Nb$_2$Mn$_3$Al (No. 194) / DFT-r2SCAN / gain of a non-collinear order over the lowest collinear one: 0.0 meV per magnetic atom / gain of a non-collinear order with the crystal held: 0.0 meV per magnetic atom / gain of a non-coplanar order over the lowest flat or collinear one: 0.0 meV per magnetic atom / gain of the lowest order found, collinear or not, over the try's own: 0.0 meV per magnetic atom / net moment per magnetic atom with spins free to turn: 0.00 μB / magnetisation with spins free to turn: 0.00 T
Mn$_3$Ni (No. 194) / DFT-r2SCAN / gain of a non-collinear order over the lowest collinear one: 19.7 meV per magnetic atom / gain of a non-collinear order with the crystal held: 31.1 meV per magnetic atom / gain of a non-coplanar order over the lowest flat or collinear one: 0.0 meV per magnetic atom / gain of the lowest order found, collinear or not, over the try's own: 19.7 meV per magnetic atom / angle between the nearest spins that lie on no one line: 120 ° / net moment per magnetic atom with spins free to turn: 0.00 μB
Y2Mn2O7 (Fd-3m) / r²SCAN+rVV10 / gain of a non-collinear order over the lowest collinear one: 0.0 meV per magnetic atom / gain of a non-collinear order with the crystal held: 0.0 meV per magnetic atom / gain of a non-coplanar order over the lowest flat or collinear one: 0.0 meV per magnetic atom / gain of the lowest order found, collinear or not, over the try's own: 0.0 meV per magnetic atom / net moment per magnetic atom with spins free to turn: 3.00 μB / magnetisation with spins free to turn: 0.58 T
BaCr$_2$O$_4$ (No. 59) / DFT-r2SCAN / gain of a non-collinear order over the lowest collinear one: 0.0 meV per magnetic atom / gain of a non-collinear order with the crystal held: 3.1 meV per magnetic atom / gain of a non-coplanar order over the lowest flat or collinear one: 0.0 meV per magnetic atom / gain of the lowest order found, collinear or not, over the try's own: 0.0 meV per magnetic atom / net moment per magnetic atom with spins free to turn: 0.00 μB / magnetisation with spins free to turn: 0.00 T